Simulation summary

1. Mg2Cd8S6TeSe3 [Pm], pressure: 4 GPa: r²SCAN volume 25.2 Å³ per atom
2. CuGaTe2 [I4/mcm]: r²SCAN volume 24.8 Å³ per atom